Simulation summary

crystal & space group & case & method & volume per atom [A^3/atom] \\
\hline
PbZnS2 & R-3m & at 1.5 GPa & LDA & 19.3 \\
SrAuTeF & P4/nmm, No. 129 & - & r2SCAN & 22.4 \\